Computed values

crystal & space group & method & result \\
\hline
GaAl3O6 & P-1 & r2SCAN & energy of formation -2.99 eV per atom \\
Bi2Mg2Ba & No. 164 & r²SCAN+rVV10 & net moment 0.00 μB per atom \\